Zr2Ga (I4/mcm), (101)-oriented surface, 6.3 Å thin film / r2SCAN meta-GGA / work function: 3.6 eV
NiFe, thin (110)-oriented layer, around 9 Å thick, {100} surface in the parent cubic setting, substitutional Cu on the outermost Fe sites / optB86b-vdW / work function: 4.9 eV
Au (Fm-3m), (001) surface, 6.2 Å film / DFT (PBE) / work function: 5.2 eV; vs observed: work function 5.47 eV (fcc, single crystal, (001) face)
L12 Fe3Pd (Pm-3m), (111)-oriented surface, 4.2 Å thin film / r²SCAN+rVV10 / work function: 4.7 eV
TaMoSe4, Nb substituting for Ta in a sheet, 25% Nb / revPBE / work function: 5.3 eV
hcp Cd, (10-10)-oriented surface, 7.6 Å thin film / DFT (PBEsol) / work function: 4.2 eV; vs observed: Cd (P63/mmc): work function 4.1 eV (value at 0 K)
δ-TiN, (110)-oriented surface, 9.0 Å thin film / DFT (PBEsol) / work function: 3.2 eV; vs observed: TiN (Fm-3m): work function 4.7 eV
WGeSi (Cmcm), (100)-oriented surface, 4.6 Å thin film / DFT (PBEsol) / work function: 4.6 eV
PtTe2, (10-10) film, about 14 Å thick, with S for the outermost Te / DFT-LDA / work function: 5.8 eV
C54 TiGe2 (Fddd), (100)-oriented surface, 6.2 Å thin film / DFT (PBEsol) / work function: 4.1 eV
L12 NbCo3 (Pm-3m), (111)-oriented surface, 8.3 Å thin film / DFT (PBE) / work function: 4.8 eV
Ti3CN2 (P-3m1), (10-10)-oriented surface, 10.4 Å thin film / DFT (PBE) / work function: 3.8 eV